## single Cr adatom on the Ru(10-10) surface
DFT (PBEsol) results
remark: the same calculation in r2SCAN+rVV10 missed its lab check on barriers
ΔE_hop, easy direction: 0.201 eV
activation energy for surface diffusion by hopping, second-lowest-barrier direction: 0.976 eV

## Ir₁ on 1.5% biaxially strained (tensile) graphene
DFT (PBEsol) results
remark: the same calculation in r2SCAN+rVV10 missed its lab check on barriers
ΔE_hop, easy direction: 0.119 eV

## a single Re adatom on W(100)
RPBE results
remark: the same calculation in r2SCAN+rVV10 missed its lab check on barriers
ΔE_hop, easy direction: 2.170 eV
activation energy for surface diffusion by hopping, second-lowest-barrier direction: 2.231 eV
energy barrier for the exchange mechanism with a surface atom: 2.008 eV

## a single Ag adatom on Zn(0001)
RPBE results
remark: the same calculation in r2SCAN+rVV10 missed its lab check on barriers
ΔE_hop, easy direction: 0.068 eV

## a single Mo adatom on Al(111) with Ag in a quarter of its top layer
r²SCAN+rVV10 in VASP results
remark: not checked against measurements; the adatom is metastable, as it's lower once it enters or rearranges the surface; functionals disagree on its spin; the added element's arrangement is assumed
ΔE_hop, easy direction: 0.426 eV

## single Cr atom adsorbed on monolayer hexagonal BN
rev-vdW-DF2 results
remark: the same calculation in r2SCAN+rVV10 missed its lab check on barriers
ΔE_hop, easy direction: 0.012 eV

## individual Cr atom on an uncovered InP(110) substrate
HSE06//r²SCAN+rVV10 results
remark: the same calculation in r2SCAN+rVV10 missed its lab check on barriers; the adatom is metastable, as it's lower once it enters or rearranges the surface; it may sink or react before it hops; it lies within the top layers, so is no ordinary adatom
ΔE_hop, easy direction: 0.314 eV

## Ni/Mo(110) (single adatom, 1.5% biaxial compression)
RPBE results
remark: not checked against measurements
ΔE_hop, easy direction: 0.382 eV

## single Cl adatom on the Ag(110) surface
DFT (PBEsol) results
remark: the same calculation in r2SCAN+rVV10 missed its lab check on barriers
ΔE_hop, easy direction: 0.034 eV
activation energy for surface diffusion by hopping, second-lowest-barrier direction: 0.034 eV

## a single W adatom on Nb(100)
RPBE results
remark: the same calculation in r2SCAN+rVV10 missed its lab check on barriers
ΔE_hop, easy direction: 1.390 eV
energy barrier for the exchange mechanism with a surface atom: 1.867 eV

## single Sb adatom on the Hf(0001) surface
r²SCAN+rVV10 results
remark: this method missed its lab check on barriers; the slab's magnetism may be an artefact
ΔE_hop, easy direction: 0.102 eV

## atomic Mg on a single PtSe2 sheet (1T polytype, isolated adatom)
r²SCAN+rVV10 results
remark: this method missed its lab check on barriers
ΔE_hop, easy direction: 0.292 eV

## individual Mn atom on an uncovered InAs(110) substrate
r²SCAN+rVV10 results
remark: this method missed its lab check on barriers; the search for paths was incomplete; a lower site may have been missed; the adatom is metastable, as it's lower once it enters or rearranges the surface; it may sink or react before it hops
ΔE_hop, easy direction: 0.421 eV
activation energy for surface diffusion by hopping, second-lowest-barrier direction: 1.099 eV

## single Sn adatom on the Rh(100) surface
RPBE results
remark: the same calculation in r2SCAN+rVV10 missed its lab check on barriers
ΔE_hop, easy direction: 0.625 eV

## single Mo adatom on the Ta(110) surface whose outermost layer is one-quarter Ge
DFT (PBEsol) results
remark: not checked against measurements; the adatom is metastable, as it's lower once it enters or rearranges the surface; it may sink or react before it hops; probably depends on the cell's size; the clean slab's structure differs between functionals; the added element's arrangement is assumed
ΔE_hop, easy direction: 1.560 eV

## individual Pt atom on an uncovered RuO2(110) substrate
r²SCAN+rVV10 results
remark: this method missed its lab check on barriers; the slab's magnetism may be an artefact
ΔE_hop, easy direction: 0.721 eV
activation energy for surface diffusion by hopping, second-lowest-barrier direction: 0.954 eV

## a single Ti adatom on monolayer WS2 under 3% of biaxial tension
rev-vdW-DF2 results
remark: the same calculation in r2SCAN+rVV10 missed its lab check on barriers; a closer site of lower spin may have been missed
ΔE_hop, easy direction: 0.541 eV

## single Cl adatom on the Cu(110) surface
r²SCAN+rVV10 results
remark: this method missed its lab check on barriers
ΔE_hop, easy direction: 0.199 eV

## adsorbed Ni monomer on the clean (001) surface of beta-Mo2N
r²SCAN+rVV10 results
remark: this method missed its lab check on barriers; the slab's magnetism may be an artefact
ΔE_hop, easy direction: 1.010 eV
activation energy for surface diffusion by hopping, second-lowest-barrier direction: 1.010 eV

## single Nb adatom on the Pd(111) surface
RPBE results
remark: the same calculation in r2SCAN+rVV10 missed its lab check on barriers; the program warned about an electronic state; the slab's magnetism may be an artefact
ΔE_hop, easy direction: 0.067 eV

## single F adatom on the Zr(0001) surface
r²SCAN+rVV10 results
remark: this method missed its lab check on barriers; the slab's magnetism may be an artefact
ΔE_hop, easy direction: 0.450 eV

## single Au adatom on the Pt(100) surface
RPBE results
remark: the same calculation in r2SCAN+rVV10 missed its lab check on barriers
ΔE_hop, easy direction: 0.508 eV
energy barrier for the exchange mechanism with a surface atom: 0.558 eV

## atomic Rh on a single ZrS2 sheet (1T polytype, isolated adatom)
r²SCAN+rVV10 results
remark: this method missed its lab check on barriers
ΔE_hop, easy direction: 0.901 eV

## single F adatom on bare rutile TiO2(110)
rev-vdW-DF2 results
remark: the same calculation in r2SCAN+rVV10 missed its lab check on barriers; it may desorb before it hops; depends on the slab's thickness
ΔE_hop, easy direction: 1.258 eV
activation energy for surface diffusion by hopping, second-lowest-barrier direction: 3.056 eV

## single Ga adatom on one-layer MoSe2
HSE06//r²SCAN+rVV10 results
remark: the same calculation in r2SCAN+rVV10 missed its lab check on barriers
ΔE_hop, easy direction: 0.215 eV

## individual In adatom on a bare (100)-oriented cubic TaN substrate with structural distortion
RPBE results
remark: the same calculation in r2SCAN+rVV10 missed its lab check on barriers; a soft, vacancy-free slab, unlike the real crystal
ΔE_hop, easy direction: 0.259 eV
activation energy for surface diffusion by hopping, second-lowest-barrier direction: 0.347 eV

## a single Ta adatom on Co(0001) under 1.5% of biaxial compression
r²SCAN+rVV10 results
remark: not checked against measurements
ΔE_hop, easy direction: 0.205 eV

## a single F adatom on Ir(110)
r²SCAN+rVV10 results
remark: this method missed its lab check on barriers; the program warned about an electronic state; the slab's magnetism may be an artefact
ΔE_hop, easy direction: 0.202 eV
activation energy for surface diffusion by hopping, second-lowest-barrier direction: 0.230 eV